Calculated properties

[HSE06 on r2SCAN geometries] amorphous Ga-Zn-O with Ga:Zn = 2:1, O atom (bonded to 1 Ga and 2 Zn; 3.52 Å from the defect) at an O vacancy with one H 3.0 Å away (charge -1; as H on metal; the missing O was bonded to 2 Ga and 2 Zn; the metals nearest to the vacant site are Ga at 1.1 Å, Ga at 1.7 Å, Zn at 2.5 Å, Ga at 3.2 Å and Zn at 3.4 Å) (remark: such values missed their lab check; a learned potential made the glass; metals trap two of the electrons; includes a lasting rearrangement of the glass; the sign means little, as η is near 1): quadrupole coupling C_Q of ¹⁷O = -3.11 MHz
[LAK on r2SCAN geometries] amorphous InGaZnO4, O atom (bonded to 1 In, 1 Ga and 2 Zn; 3.70 Å from the defect) at an O vacancy with one H 4.0 Å away (charge -1; as H on metal; the missing O was bonded to 1 In, 1 Ga and 1 Zn; the metals nearest to the vacant site are Ga at 1.4 Å, In at 1.7 Å, Zn at 2.2 Å, Zn at 3.3 Å and In at 3.5 Å) (remark: such values missed their lab check; a learned potential made the glass; metals trap two of the electrons, and in HSE06 such forms are almost never as stable as charge +1): quadrupole coupling C_Q of ¹⁷O = -2.19 MHz
[r2SCAN] amorphous In-Ga-Zn-O (In:Ga:Zn = 10:1:1), O atom (bonded to 2 In and 1 Ga at 1.83 to 2.20 Å), quenched sample no. 5, free of defects (remark: such values missed their lab check; a learned potential made the glass): quadrupole coupling C_Q of ¹⁷O = 4.19 MHz, field-gradient asymmetry η = 0.53
[LAK on r2SCAN geometries] amorphous In-Zn oxide (In:Zn = 1:3), O atom (bonded to 4 In; 3.11 Å from the defect) at interstitial H (charge +1; as a hydroxyl; nearest metals Zn at 2.3 Å, Zn at 2.5 Å, In at 2.8 Å, In at 2.8 Å and In at 3.0 Å) (remark: such values missed their lab check; a learned potential made the glass; includes a lasting rearrangement of the glass): quadrupole coupling C_Q of ¹⁷O = -1.88 MHz
[HSE06 on r2SCAN geometries] amorphous In-Ga-O with In:Ga = 1:5, O atom (bonded to 1 In and 2 Ga at 1.86 to 2.11 Å) (the lower in coupling of 2 such), quenched sample no. 4, free of defects (remark: such values missed their lab check; a learned potential made the glass): quadrupole coupling C_Q of ¹⁷O = 4.25 MHz
[HSE06 on r2SCAN geometries] amorphous In-Ga-Zn-O (In:Ga:Zn = 1:3:6), O atom (bonded to 1 Ga and 3 Zn; 3.21 Å from the defect) at an O vacancy holding one H (charge -1; as H on metal; the missing O was bonded to 1 In, 1 Ga and 2 Zn; nearest metals Zn at 1.9 Å, Zn at 2.0 Å, Ga at 2.0 Å, In at 2.2 Å and Zn at 2.8 Å) (remark: such values missed their lab check; a learned potential made the glass; it may ionize in a larger cell; metals trap two of the electrons, and in HSE06 such forms are almost never as stable as charge +1): quadrupole coupling C_Q of ¹⁷O = -2.92 MHz
[r2SCAN] amorphous In-Ga-O with In:Ga = 1:2, O atom (bonded to 2 In and 1 Ga at 1.80 to 2.20 Å), quenched sample no. 4, free of defects (remark: such values missed their lab check; a learned potential made the glass): quadrupole coupling C_Q of ¹⁷O = 3.28 MHz, field-gradient asymmetry η = 0.57
[r2SCAN] amorphous In-Ga-Zn-O (In:Ga:Zn = 3:2:1), O atom (bonded to 3 In and 1 Ga at 1.98 to 2.31 Å), quenched sample no. 5, free of defects (remark: such values missed their lab check; a learned potential made the glass): quadrupole coupling C_Q of ¹⁷O = 1.89 MHz, field-gradient asymmetry η = 0.64
[r2SCAN] amorphous In-Zn-O with In:Zn = 1:2, O atom (bonded to 1 In and 3 Zn; 2.90 Å from the defect) at an O vacancy holding one H (charge -1; as H on metal; the missing O was bonded to 3 In and 2 Zn; nearest metals In at 1.8 Å, Zn at 2.1 Å, In at 2.3 Å, In at 2.8 Å and Zn at 2.9 Å) (remark: such values missed their lab check; a learned potential made the glass; it may ionize in a larger cell; metals trap two of the electrons, and in HSE06 such forms are almost never as stable as charge +1): quadrupole coupling C_Q of ¹⁷O = -3.14 MHz, field-gradient asymmetry η = 0.75
[r2SCAN] amorphous In-Zn-O with In:Zn = 1:1, O atom (bonded to 4 In at 2.14 to 2.39 Å), quenched sample no. 7, free of defects (remark: such values missed their lab check; a learned potential made the glass): quadrupole coupling C_Q of ¹⁷O = 2.26 MHz, field-gradient asymmetry η = 0.13
[HSE06 on r2SCAN geometries] amorphous In-Ga-Zn-O (In:Ga:Zn = 2:3:1), O atom (bonded to 2 In and 1 Ga at 1.88 to 2.14 Å), quenched sample no. 4, free of defects (remark: such values missed their lab check; a learned potential made the glass): quadrupole coupling C_Q of ¹⁷O = 6.49 MHz
[r2SCAN] amorphous In-Zn oxide (In:Zn = 2:1), O atom (bonded to 4 In at 2.08 to 2.25 Å), defect-free, quenched sample 8 (remark: such values missed their lab check; a learned potential made the glass): quadrupole coupling C_Q of ¹⁷O = -1.73 MHz, field-gradient asymmetry η = 0.37
[LAK on r2SCAN geometries] amorphous Ga-Zn-O with Ga:Zn = 5:1, O atom (bonded to 3 Ga; 2.69 Å from the defect) at an O vacancy holding one H (charge -1; as H on metal; the missing O was bonded to 3 Ga; nearest metals Ga at 1.6 Å, Ga at 2.1 Å, Ga at 2.2 Å, Zn at 3.2 Å and Ga at 3.6 Å) (remark: such values missed their lab check; a learned potential made the glass; metals trap two of the electrons): quadrupole coupling C_Q of ¹⁷O = 5.78 MHz
[HSE06 on r2SCAN geometries] amorphous In-Ga-Zn-O (In:Ga:Zn = 4:1:1), O atom (bonded to 3 In and 1 Zn; 3.44 Å from the defect) at interstitial H (charge -1; as a hydroxyl; nearest metals In at 2.6 Å, In at 2.7 Å, In at 2.7 Å, In at 3.0 Å and In at 3.1 Å) (remark: such values missed their lab check; a learned potential made the glass; it may ionize in a larger cell; metals trap two of the electrons, and in HSE06 such forms are almost never as stable as charge +1; the sign means little, as η is near 1): quadrupole coupling C_Q of ¹⁷O = 1.97 MHz
[r2SCAN] amorphous In-Ga-O with In:Ga = 3:1, O atom (bonded to 3 In at 2.05 to 2.22 Å), quenched sample no. 8, free of defects (remark: such values missed their lab check; a learned potential made the glass): quadrupole coupling C_Q of ¹⁷O = 4.97 MHz, field-gradient asymmetry η = 0.70
[HSE06 on r2SCAN geometries] amorphous Ga-Zn-O with Ga:Zn = 1:5, O atom (bonded to 1 Ga and 3 Zn; 3.64 Å from the defect) at interstitial H (charge +1; as a hydroxyl; nearest metals Zn at 2.4 Å, Ga at 2.5 Å, Zn at 2.6 Å, Ga at 2.6 Å and Zn at 2.8 Å) (remark: such values missed their lab check; a learned potential made the glass): quadrupole coupling C_Q of ¹⁷O = 3.86 MHz
[r2SCAN] amorphous In-Ga-Zn oxide (In:Ga:Zn = 2:1:3), O atom (bonded to 1 In, 1 Ga and 1 Zn; 2.81 Å from the defect) at interstitial H (charge -1; as H on metal; nearest metals Ga at 1.6 Å, In at 2.1 Å, In at 2.9 Å, Zn at 3.4 Å and Ga at 3.7 Å) (remark: such values missed their lab check; a learned potential made the glass; usually not the lowest form at this charge; includes a lasting rearrangement of the glass): quadrupole coupling C_Q of ¹⁷O = 4.79 MHz, field-gradient asymmetry η = 0.57
[r2SCAN] amorphous Ga-Zn-O with Ga:Zn = 1:1, O atom (bonded to 2 Ga and 1 Zn at 1.80 to 1.96 Å), quenched sample no. 8, free of defects (remark: such values missed their lab check; a learned potential made the glass): quadrupole coupling C_Q of ¹⁷O = 3.77 MHz, field-gradient asymmetry η = 0.71
[HSE06 on r2SCAN geometries] amorphous Ga-Zn-O with Ga:Zn = 1:2, O atom (bonded to 1 Ga and 2 Zn at 1.82 to 1.97 Å), quenched sample no. 6, free of defects (remark: such values missed their lab check; a learned potential made the glass): quadrupole coupling C_Q of ¹⁷O = 3.95 MHz
[LAK on r2SCAN geometries] amorphous In-Zn-O with In:Zn = 1:5, O atom (bonded to 1 In and 3 Zn; 2.87 Å from the defect) at two interstitial H from a split H2 (charge 0; as one H on metal and a hydroxyl; the metals nearest to either H are Zn at 1.7 Å, Zn at 1.7 Å, Zn at 2.3 Å, Zn at 2.4 Å and Zn at 2.6 Å) (remark: such values missed their lab check; a learned potential made the glass): quadrupole coupling C_Q of ¹⁷O = 2.12 MHz
[HSE06 on r2SCAN geometries] amorphous In-Ga-O with In:Ga = 2:1, O atom (bonded to 2 In and 2 Ga at 1.95 to 2.37 Å), quenched sample no. 4, free of defects (remark: such values missed their lab check; a learned potential made the glass): quadrupole coupling C_Q of ¹⁷O = -2.38 MHz
[LAK on r2SCAN geometries] amorphous In-Ga-Zn-O (In:Ga:Zn = 2:1:1), O atom (bonded to 1 Ga and 2 Zn; to 2 Ga and 2 Zn without the defect; 2.74 Å from the defect) at an O vacancy holding one H (charge -1; as H on metal; the missing O was bonded to 1 In, 2 Ga and 1 Zn; nearest metals Ga at 1.6 Å, Ga at 1.6 Å, Zn at 2.1 Å, In at 2.1 Å and In at 3.7 Å) (remark: such values missed their lab check; a learned potential made the glass; it may ionize in a larger cell; metals trap two of the electrons, and in HSE06 such forms are almost never as stable as charge +1): quadrupole coupling C_Q of ¹⁷O = -3.89 MHz
[LAK on r2SCAN geometries] amorphous In-Ga-Zn-O (In:Ga:Zn = 5:1:6), O atom (bonded to 2 In and 1 Zn; to 2 In and 2 Zn without the defect; 1.51 Å from the defect) at interstitial H (charge -1; as a hydroxyl; nearest metals Zn at 2.2 Å, Zn at 2.4 Å, In at 2.5 Å, Zn at 2.7 Å and In at 2.7 Å) (remark: such values missed their lab check; a learned potential made the glass; it may ionize in a larger cell; metals trap two of the electrons, and in HSE06 such forms are almost never as stable as charge +1): quadrupole coupling C_Q of ¹⁷O = 2.53 MHz
[r2SCAN] amorphous In-Zn-O with In:Zn = 5:1, O atom (bonded to 3 In at 2.08 to 2.11 Å), quenched sample no. 4, free of defects (remark: such values missed their lab check; a learned potential made the glass): quadrupole coupling C_Q of ¹⁷O = 3.85 MHz, field-gradient asymmetry η = 0.38
[r2SCAN] amorphous In-Ga-Zn-O (In:Ga:Zn = 5:1:3), O atom (bonded to 4 In; 3.62 Å from the defect) at an O vacancy holding one H (charge +1; as H on metal; the missing O was bonded to 2 In and 2 Zn; nearest metals In at 1.9 Å, Zn at 2.0 Å, Zn at 2.4 Å, In at 2.6 Å and Ga at 3.5 Å) (remark: such values missed their lab check; a learned potential made the glass): quadrupole coupling C_Q of ¹⁷O = 3.57 MHz, field-gradient asymmetry η = 0.69
[LAK on r2SCAN geometries] amorphous In-Ga-Zn oxide (In:Ga:Zn = 2:1:2), O atom (bonded to 2 In, 1 Ga and 1 Zn; 3.51 Å from the defect) at interstitial H (charge +1; as a hydroxyl; nearest metals Zn at 2.5 Å, In at 2.7 Å, Zn at 2.7 Å, In at 2.8 Å and In at 3.5 Å) (remark: such values missed their lab check; a learned potential made the glass; includes a lasting rearrangement of the glass): quadrupole coupling C_Q of ¹⁷O = -2.85 MHz